First-principles data

spinel TiS<sub>2</sub> / DFT (r2SCAN) (remark: has imaginary modes; may be too low, without LO-TO splitting) / highest phonon frequency ω<sub>max</sub>: 394 1/cm
Ca2ScSbO6 in P21/c / DFT (r2SCAN) / highest phonon frequency ω<sub>max</sub>: 753 1/cm / highest long-wavelength LO phonon frequency ω<sub>LO</sub>: 752 1/cm / average phonon frequency: 351 1/cm / first-moment Debye temperature: 673 K / maximum phonon gap: 84 1/cm / ZPE: 65.3 meV atom⁻¹